At the harmonic transition-state theory on RPBE//rev-vdW-DF2 level, the reaction Rh(hfac)(CO)2* → Rh(hfac)(CO)* + CO* on Rh(211) precovered with 5.6 O per nm² (1.78 nm² cell, hfac: hexafluoroacetylacetonate) (remark: may be too fast, as any rise to the separated fragments isn't counted) shows a log10 of the reactive sticking probability at 300 °C, assuming no blocking by the layer of -10.5.